Formula  Case  Functional  Remark  O 1s BE shift (initial state only) vs. mean O BE of the defect-free film [eV]  O 1s BE shift (initial state only, same atom, defective minus pristine) [eV]
InGaZnO4 in a low-density amorphous state at 5.53 g/cm³  O atom (bonded to 3 In and 1 Zn; 3.17 Å from the defect) at an O vacancy holding one H (charge +1; as H on metal; the missing O was bonded to 3 In and 1 Ga; nearest metals Ga at 1.9 Å, In at 2.2 Å, In at 2.4 Å, In at 2.6 Å and Zn at 3.3 Å)  r2SCAN meta-GGA  not checked against measurements; a learned potential made the glass; includes a lasting rearrangement of the glass; without the cell's charged background, about 0.2 eV higher per unit of positive charge; with the core hole its sign may differ  -0.44  -0.10